DFT results

SiMe3(NHSiMe3) adsorbed on GaN(0001), with OH on three in four of the top Ga atoms and H2O on the rest (associative (non-dissociative) adsorption at 0.95 nm⁻²) was studied in r²SCAN+rVV10 (remark: the slab has an unscreened polarization field; the surface is metastable, as it has a lower form), where its net Bader charge on the adsorbate equals 0.01 e and its vacuum level shift on adsorption equals 0.12 eV.
Within r²SCAN, F on O's site next to Si on Y's site in cubic Y2O3 [Ia-3] (charge 0, on the Y site with 6 O at 2.25 to 2.33 Å, atom: O with 1 Si at 1.71 Å and 3 Y at 2.42 to 2.52 Å, 1.7 Å from the defect) is found to have a Bader charge of O (ground state) of -1.59 e and a change in the Bader charge of O (from the perfect crystal) of -0.12 e.
Within RPBE ΔSCF on r²SCAN+rVV10 geometries, an N atom (in H3N2; bonded to H and N, and to 3 Ti of the surface) of the adsorbed product of the step N2H4 → NHNH2* + H* (N2H4 dissociates at a bond to H) on clean (0001) surface of titanium (surface concentration Γ = 0.84 nm⁻²) (remark: not checked against measurements; the product may have lower forms) is found to have a core-level N 1s binding-energy shift (relative to N bonded to 2 H and N in gaseous N2H4, after adding the adsorbate-free surface's work function) of -2.46 eV.
atomic H adsorbed on Si-terminated PtSi(011) (axes b < a < c) precovered with 11.4 F per nm² (1.58 nm² cell) was studied in rev-vdW-DF2 (remark: the surface itself rearranges; the layer rearranges into a lower form than its reference; an adsorbed state may be short-lived; the layer has a lower arrangement that the search missed; the search may have missed a lower arrangement of the layer; may include a further rebuilding of the surface; the layer is metastable), where its net Bader charge on the adsorbate equals -0.05 e, its work function change on adsorption equals -0.04 eV and its highest harmonic wavenumber of the adsorbate equals 1943 cm-1.